Simulation summary

orthorhombic BN (Fmm2) | LDA | energy relative to the P63/mmc phase 0.15 meV/atom
3R graphite (C), input structure in space group C2/m | r²SCAN+rVV10 | energy relative to the P63/mmc phase 0.22 meV/atom
hexagonal InS (P63/mmc), starting from the NiAs-type structure | PBE (remark: doubtful: it includes the strain energy of another functional's geometry) | energy relative to the P63/mmc phase 153.6 meV/atom